{"formula": "As2 Cd1 Eu2", "sg": "Cmc2_1, #36", "xc": "DFT-r2SCAN", "E_form [eV per atom]": -1.15}
{"formula": "barium hexafluoroarsenate (Ba(AsF6)2)", "sg": "P-4m2, #115", "xc": "r2SCAN+rVV10", "magnetic moment [μB/atom]": 0.00}
{"formula": "potassium germanium trichloride (KGeCl3)", "sg": "P2_1/m, #11", "xc": "DFT-HSE06", "calculated E_gap [eV]": 4.49}
{"formula": "Bi1 F4 Tl1", "sg": "Pmn2_1, #31", "xc": "DFT-r2SCAN", "density ρ [g/cm³]": 8.20, "formation energy ΔE_cp relative to the most competing phases [meV atom⁻¹]": 26, "cohesion energy [eV per atom]": 3.68}
{"formula": "Ge3 La1 Mn1", "sg": "Pm-3m, #221", "xc": "DFT-PBE", "E_form [eV per atom]": -0.23}
{"formula": "Al1 Li1 O4 Si1", "sg": "I-4, #82", "xc": "DFT-r2SCAN", "density ρ [g/cm³]": 2.62, "experimental value": "Al1 Li1 O4 Si1 (eucryptite): density = 2.67 g/cm³ (specific gravity)"}
{"formula": "Ge1 Ni1 O6 Te1", "sg": "R3, #146", "xc": "DFT-r2SCAN", "mean atomic volume [Å^3/atom]": 10.6}
{"formula": "Cr1 Mn3 O6", "sg": "Ia-3, #206", "xc": "DFT-HSE06", "calculated minimum direct energy gap [eV]": 2.88, "density ρ [g/cm³]": 5.06}
{"formula": "HfGeBr6", "sg": "P312", "xc": "HSE06+D3", "calculated E_gap [eV]": 3.52}
{"formula": "Ag4 Cl5 K1", "sg": "I-4, #82", "xc": "DFT-r2SCAN", "mean atomic volume [Å^3/atom]": 27.3}
{"formula": "Ca3Co5O10", "sg": "C2/m", "xc": "r2SCAN+U", "mean atomic volume [Å^3/atom]": 10.7}
{"formula": "boron trioxide (B2O3)", "sg": "Cc, #9", "xc": "r2SCAN, quasi-harmonic to first order", "r2SCAN-calculated average linear thermal expansivity at room temperature [10⁻⁶/K]": 29.4, "Grüneisen γ (300 K, r²SCAN)": 0.65, "experimental value": "B2O3 (amorphous): Grüneisen parameter = 0.35 (293 K); B2O3 (amorphous, glass): linear thermal expansion coefficient = 15.11 10⁻⁶/K (293 to 473 K, 0.01 mol% Na2O)"}
{"formula": "Mg4 Ni3 O8", "sg": "I4/mmm, #139", "xc": "DFT-r2SCAN", "magnetic moment [μB/atom]": 0.00}
{"formula": "Cs2 Cu1 Sb1", "sg": "Cmcm, #63", "xc": "HSE06 with spin-orbit coupling", "E_g (HSE06+SOC) [eV]": 1.86, "HSE06 spin splitting at the valence band maximum [meV]": 0.000, "Rashba parameter at the valence band maximum (HSE06) [eV Å]": 0.00, "HSE06 spin splitting at the conduction band minimum [meV]": 0.000, "HSE06 Rashba coefficient α_R at the CBM [eV Å]": 0.00, "valence-band-edge valley splitting calculated with HSE06 [meV]": 0.000}
{"formula": "Zr4VSi3", "sg": "I4/mcm", "xc": "DFT-PBE", "magnetic moment [μB/atom]": 0.00}
{"formula": "Br1 Cl4 Cu1 Tl3", "sg": "C2/c, #15", "xc": "r2SCAN+rVV10", "E_form [eV per atom]": -0.99}